Calculated properties

- Ti5Sb3, (101)-cut slab, around 7 angstroms thick, outermost titanium swapped out for hafnium: LDA electron work function 3.7 eV
- Co2YBGe, (100)-cut slab, approximately 7 Å thick, indexed in the unit cell of the ordered structure: BLYP electron work function 3.1 eV
- tetragonal RhIr8 [I4/mmm, no. 139], (100) slab, 16.2 Å thick film: HISS electron work function 4.7 eV
- SrPd2Sb2 [P4/nmm], (100) surface, 6.9 Å film: HSEsol electron work function 4.1 eV
- tetragonal Al3TiN4 [I4/mmm, no. 139], (100) slab, 6.2 Å thick film: TM electron work function 2.2 eV
- rhombohedral Co5Rh2 [R-3m, no. 166], (11-20) slab, 6.4 Å thick film: r²SCAN electron work function 4.5 eV
- rhombohedral In3Se2 [R-3m, no. 166], (10-11) slab, 3.5 Å thick film: TM (remark: doubtful) electron work function 4.1 eV
- hexagonal Cu2Nb [P6_3/mmc, no. 194], (10-10) slab, 8.4 Å thick film: r²SCAN electron work function 4.1 eV
- La2ZnSi [P21/m], (010) surface, 6.2 Å film: r²SCAN+SOC electron work function 2.8 eV
- Cu2Au3, (001)-cut slab, t_film ≈ 13 Å, surface ∥ parent {111}_tet: vdW-DF3-opt2 electron work function 5.2 eV
- HfNb11 [Cmmm], (010) surface, 20.9 Å film: r²SCAN electron work function 4.6 eV
- trigonal Ag2PtMg6 [P-3m1, no. 164], (10-11) slab, 14.7 Å thick film: r²SCAN electron work function 3.4 eV
- rhombohedral CoSrGe2 [R-3m, no. 166], (11-20) slab, 6.0 Å thick film: vdW-DF-cx electron work function 3.2 eV
- tetragonal ZnRh3Hf4 [I4/mmm, no. 139], (100) slab, 9.2 Å thick film: HSE electron work function 4.1 eV
- hexagonal InAuYb [P-62m, no. 189], (10-10) slab, 20.2 Å thick film: HSE electron work function 3.2 eV
- NiCu2Al2, (0001) film, about 10 Å thick (on the ordered crystal's own axes), with Mg for the outermost Al: HSE (remark: doubtful) electron work function 4.2 eV
- tetragonal CuFrF3 [I4/mcm, no. 140], (100) slab, 6.6 Å thick film: vdW-DF2 (remark: doubtful) electron work function 6.5 eV
- tetragonal MoV [P4/nmm, no. 129], (100) slab, 12.2 Å thick film: GGA-PBEsol electron work function 4.0 eV
- rhombohedral Pd3RhAs8 [R-3, no. 148], (0001) slab, 6.9 Å thick film: r²SCAN (remark: doubtful: the cells may differ in a second way, such as a distortion that only some of them made, so their differences needn't come from the stated change) electron work function 4.9 eV
- tetragonal Cu2NiPd3 [P4/mmm, no. 123], (110) slab, 4.1 Å thick film: HSE electron work function 4.9 eV
- rhombohedral PtSrBaGe [R3m, no. 160], (11-20) slab, 6.6 Å thick film: r²SCAN+SOC electron work function 2.7 eV
- tetragonal Nb5Se4 [I4/m, no. 87], (110) slab, 20.9 Å thick film: MVS electron work function 3.8 eV
- trigonal PtB (platinum monoboride) [P-3m1, no. 164], (11-20) slab, 9.2 Å thick film: r²SCAN+SOC electron work function 5.2 eV
- orthorhombic Pd4Te [Fdd2, no. 43], (010) slab, 6.6 Å thick film: TM electron work function 4.5 eV
- triclinic Cu2NiLa [P-1, no. 2], (001) slab, 6.0 Å thick film: r²SCAN electron work function 4.1 eV
- TiSe2 (titanium(IV) selenide), (001)-cut slab, around 8 angstroms thick, outermost selenium swapped out for tellurium: AM05 electron work function 4.9 eV
- monoclinic AlGa2Fe6 [C2/m, no. 12], (100) slab, 7.9 Å thick film: GGA-PBEsol (remark: doubtful: the cells may differ in a second way, such as a distortion that only some of them made, so their differences needn't come from the stated change) electron work function 4.0 eV
- hexagonal GaPd2Ba [P6_3/mmc, no. 194], (10-10) slab, 11.4 Å thick film: GGA-PBEsol electron work function 3.2 eV
- tetragonal ScSmSi [I4/mmm, no. 139], (001) slab, 7.8 Å thick film: r²SCAN electron work function 2.1 eV
- ZrNiGe [P4/nmm], (100) surface, 13.3 Å film: r²SCAN electron work function 4.0 eV
- rhombohedral TiF (titanium(I) fluoride) [R-3m, no. 166], isolated sheet, 4 ML: MS-PBEl electron work function 3.9 eV
- hexagonal Ga3RhSc3Si2 [P-62m, no. 189], (10-10) slab, 22.6 Å thick film: HSE12 electron work function 3.6 eV